First-principles data

Task: estimate the r2SCAN result for ScLa₅Sb₆ (space group C2/m).
Answer: average distance from the Sc site to its 6 nearest neighbors 3.098 Å

Task: estimate the PBEsol result for Pd₆TaMg (space group P4/mmm).
Answer: DOS near EF (about ±0.2 eV) 0.487 states/eV per atom, shear modulus (VRH average) 81.35 GPa, aggregate Young's modulus Y (VRH) 212.6 GPa, C11 256.2 GPa, C12 155.4 GPa and C13 146.8 GPa

Task: estimate the rev-vdW-DF2 result for CdPbSe₂ (space group Pmmn).
Answer: computed band-gap energy 0.29 eV

Q: What does mTASK give for MnMgSe₂ (space group P4̄m2) (biaxial ε∥ = +1%, (001) plane)?
A: The average electron effective mass is 0.22 m_e.

Q: What does HSEsol give for Ni₄Au₅Pd (space group Cmmm)?
A: The DOS near EF (about ±0.2 eV) is 0.226 states/eV per atom, the degree of spin polarisation around EF is -14.33 % and the largest single-site spin moment (m_max) is 1.013 Bohr magnetons.

Q: What does HSE06 give for YLaO₃ (space group P3m1)?
A: The computed band-gap energy is 5.60 eV.

Experimentally, Ga2ZnO4 (spinel, Fd-3m) has a refractive index of 1.948 (single crystal, at 600 nm, ellipsometry).
Task: estimate the r2SCAN result for Ga₂ZnO₄ (space group Cmcm).
Answer: optical absorption threshold at 10 per micron 4.298 eV, R at 589 nm 12.33 %, n at 589 nm 2.082, k at 589 nm 0.000, n at 193 nm 2.356 and k at 193 nm 0.403

Task: estimate the HSE06 result for Tl₂SeCl₄Br₂ (space group I4/mmm) (biaxial ε∥ = +1.5%, (001) plane).
Answer: unit-cell edge length a 7.310 Å, c 10.22 Å, theoretical density 4.798 g/cm^3, ⟨dNN⟩ 2.708 Å, min. Se–1NN distance 2.395 Å and longest Se–X distance (X = first-shell neighbor) 2.559 Å

Q: What does rev-vdW-DF2 give for MoCl₆ (space group P3̄1m) (under 0.5 GPa)?
A: The average electron effective mass is 0.83 m_e.

Q: What does PBEsol give for Al₂Co₄Ir (space group R3m) (in the unit cell of IrCo₄Ni₂)?
A: The ⟨dNN⟩ is 2.433 Å and the average distance from the Al site to its 12 nearest neighbors is 2.516 Å.

Q: What does revPBE0 give for CaMnF6 (space group R-3) (remark: doubtful: it relaxed to a cell whose proportions differ from the given one's by over 8%)?
A: The net magnetic moment μ is 0.38 μB per atom.

Q: What does PBEsol+DMFT give for Ni₄TiZrHfAs₃P (space group Pm)?
A: The largest long-lived d-shell local moment in the paramagnetic state is 0.103 Bohr magnetons, the largest equal-time local magnetic moment of any d shell is 1.618 Bohr magnetons and the QP mass enhancement is 1.175.